Computed values

Compound & Symmetry & Case & Method & Remark & Result \\
\hline
Pd$_2$In$_3$ & No. 164 & - & r²SCAN+rVV10 & doubtful & density of states within about 0.4 eV of the Fermi energy 0.297 states/eV per atom \\
Cd$_4$ZnSe$_2$Te$_3$(11$\bar{2}$0) slab & No. 160 & 4.4 Å film & HSE06 & - & theoretical E$_{gap}$ 2.8 eV \\
Ni$_6$AgS$_8$ & No. 148 & neutral native S interstitial, 30-atom cell, from the pure elements & r²SCAN+rVV10 & doubtful: it includes the strain energy of another functional's geometry & E$_f$ 1.2 eV \\
fluorite-type AuGa$_2$(111) slab & - & 14.0 Å film & r2SCAN & - & mean nearest-neighbor separation 2.627 Å; slab thickness between the outermost nuclei 12.15 Å; shortest interatomic distance 2.609 Å \\
HfV & No. 221 & - & PET-OMat-S (machine-learned potential) & - & B$_0$ 103 GPa \\
TaNbN2 & P3m1 & Ti substituting for Nb (site 4 of 4), 25% Ti & optB88-vdW & - & density of states within about 0.4 eV of the Fermi energy 0.252 states/eV per atom \\
Cs$_2$GeF$_2$Cl$_4$ & No. 139 & - & HSE06 & - & mean atomic volume 30 Å^3/atom \\
TaNbO$_5$ & No. 26 & - & BLYP & - & mean atomic volume 18 Å^3/atom \\
HfCo$_4$As$_2$ & No. 136 & - & PBEsol+DMFT & - & maximum long-time d-shell magnetic moment in the paramagnetic phase 0.392 Bohr magnetons; largest instantaneous d-shell magnetic moment 1.464 Bohr magnetons \\
CoTiO$_3$(0001) slab & No. 148 & 4.6 Å film & r2SCAN & doubtful: it includes the strain energy of another functional's geometry & surface energy per unit area 1.2 J m⁻² \\
Mn$_6$Co$_5$Ge(010) slab & No. 65 & 6.0 Å film & r2SCAN & - & density of states within about 0.2 eV of the Fermi energy 0.621 states/eV per atom; spin polarization ratio near the Fermi energy -38.22 %; largest local magnetic moment (spin contribution) 3.801 Bohr magnetons \\
MoAl(110) slab & No. 227 & 4.4 Å film & EAM (force field) & - & surface energy per unit area 1.4 J m⁻² \\